DFT results

compound, symmetry, system, functional, remark, result
NiAs-type NbS, -, under 7.5 GPa pressure, BLYP, -, density of states within about 0.2 eV of the Fermi energy 0.724 states/eV per atom; mean Fermi velocity ⟨v_F⟩ 4.842 10⁵ m/s
Pb3Hg2S4Te, No. 160, under 4 GPa pressure, DFT-LDA, -, density of states within about 0.2 eV of the Fermi energy 0.124 states/eV per atom
AgAuNiSn, No. 156, under 10 GPa pressure, r2SCAN-L, -, density of states within about 0.2 eV of the Fermi energy 0.397 states/eV per atom
Nb2Cu, P63/mmc, at 5 GPa, GGA-PBEsol, -, density of states within about 0.2 eV of the Fermi energy 0.873 states/eV per atom
AlIn2N2P, No. 156, shear strain of +1.12% between the [11-20] and [1-100] directions, BLYP, -, density of states within about 0.2 eV of the Fermi energy 0.100 states/eV per atom
Ca2N2S, No. 15, under 4 GPa pressure, GGA-PBEsol, -, density of states within about 0.2 eV of the Fermi energy 0.558 states/eV per atom
EuNiSn3, No. 107, -, r²SCAN, -, density of states within about 0.2 eV of the Fermi energy 0.430 states/eV per atom; DOS spin polarization near E_F 25.46 %; maximum site-projected spin moment 6.526 μ_B
HfNi4Cd, F-43m, -, TM, -, density of states within about 0.2 eV of the Fermi energy 0.714 states/eV per atom
La2Ru2GaSi, No. 99, -, GGA-PBEsol, -, density of states within about 0.2 eV of the Fermi energy 0.815 states/eV per atom
In4MnPd5, No. 123, -, GGA-PBEsol, not the ground state, density of states within about 0.2 eV of the Fermi energy 0.395 states/eV per atom; DOS spin polarization near E_F -7.22 %; shear modulus (VRH average) 35.38 GPa; aggregate Young's modulus Y (VRH) 97.97 GPa; C11 159.4 GPa; C12 133.5 GPa
HfCrIr6, No. 123, -, mTASK, -, density of states within about 0.2 eV of the Fermi energy 0.542 states/eV per atom; maximum site-projected spin moment 0.024 μ_B
MnFeHfGa2, No. 119, -, r²SCAN, -, density of states within about 0.2 eV of the Fermi energy 0.641 states/eV per atom; DOS spin polarization near E_F -7.85 %; maximum site-projected spin moment 3.257 μ_B; orbital moment m_orb of the most strongly magnetic element -0.005 μ_B
LuBiO2, No. 166, -, GGA-PBEsol, -, density of states within about 0.2 eV of the Fermi energy 0.131 states/eV per atom
Sr2Pd4As3Pb, No. 115, "biaxial ε_∥ = -0.75%, (110) plane", GGA-PBEsol, -, "density of states within about 0.2 eV of the Fermi energy 0.552 states/eV per atom; average in-plane normal stress (+ tensile, − compressive) -0.864 GPa"
Rh, R-3m, at 6 GPa, GGA-PBEsol, -, density of states within about 0.2 eV of the Fermi energy 1.438 states/eV per atom; mean Fermi velocity ⟨v_F⟩ 4.213 10⁵ m/s
Co4Ni4N, No. 139, +3.6% axial strain along [001] at fixed cross-section, MS1, -, density of states within about 0.2 eV of the Fermi energy 0.608 states/eV per atom; DOS spin polarization near E_F -53.17 %; maximum site-projected spin moment 1.735 μ_B
Mo2GeSe6, No. 12, same cell size and shape as Mo2PtSe6, DFT-LDA, -, density of states within about 0.2 eV of the Fermi energy 0.317 states/eV per atom
Fe4MnPd3, No. 123, -, HISS, -, density of states within about 0.2 eV of the Fermi energy 0.314 states/eV per atom; DOS spin polarization near E_F -40.83 %; maximum site-projected spin moment 3.912 μ_B
Mo4C3, No. 166, -, r2SCAN+SOC, -, density of states within about 0.2 eV of the Fermi energy 0.473 states/eV per atom
NpCuPO, No. 129, +2.4% axial strain along [001] at fixed cross-section, HSE, -, density of states within about 0.2 eV of the Fermi energy 0.147 states/eV per atom; DOS spin polarization near E_F 85.90 %; maximum site-projected spin moment 2.685 μ_B
Ca3ScPt4, P4/mmm, -, LDA (VWN), doubtful, density of states within about 0.2 eV of the Fermi energy 0.471 states/eV per atom
BaCoGa6, P4/mmm, -, r²SCAN, -, density of states within about 0.2 eV of the Fermi energy 0.433 states/eV per atom
GaCdBi2, No. 225, -, HSE12s+SOC, doubtful, density of states within about 0.2 eV of the Fermi energy 0.399 states/eV per atom; mean Fermi velocity ⟨v_F⟩ 8.186 10⁵ m/s
HfAu2, I4/mmm, -, r2SCAN+SOC, -, density of states within about 0.2 eV of the Fermi energy 0.482 states/eV per atom; mean Fermi velocity ⟨v_F⟩ 3.165 10⁵ m/s
LaFeIrGa2, No. 119, -, r²SCAN, -, density of states within about 0.2 eV of the Fermi energy 0.529 states/eV per atom; DOS spin polarization near E_F 15.61 %; maximum site-projected spin moment 2.900 μ_B
SrC6, Pm-3m, on the lattice of SrB6, r²SCAN, -, density of states within about 0.2 eV of the Fermi energy 0.378 states/eV per atom
Ti2IrSi2, No. 127, -, r²SCAN, -, density of states within about 0.2 eV of the Fermi energy 0.468 states/eV per atom
WCo4Al3, No. 139, -, TM, -, density of states within about 0.2 eV of the Fermi energy 0.297 states/eV per atom; DOS spin polarization near E_F 89.35 %; maximum site-projected spin moment 0.814 μ_B
Ca2PbBiO6, R3, "-1.5% biaxial strain in the (10-10) plane, other dimensions held", r²SCAN, -, "density of states within about 0.2 eV of the Fermi energy 0.185 states/eV per atom; strain-induced change in total energy 6.115 meV atom⁻¹; average in-plane normal stress (+ tensile, − compressive) -4.167 GPa"
NbCu3Al, Cmcm, +0.75% uniaxial strain along [001], r²SCAN, -, density of states within about 0.2 eV of the Fermi energy 0.437 states/eV per atom; strain-induced change in total energy 0.250 meV atom⁻¹; uniaxial stress σ (positive in tension) 0.729 GPa
Ti2W7, P-3m1, +1.2% uniaxial strain along [1-100], r²SCAN, -, density of states within about 0.2 eV of the Fermi energy 0.702 states/eV per atom; strain-induced change in total energy 1.342 meV atom⁻¹; uniaxial stress σ (positive in tension) 2.462 GPa
HfTiLiCuSn4, No. 25, -, GGA-PBEsol, -, density of states within about 0.2 eV of the Fermi energy 0.546 states/eV per atom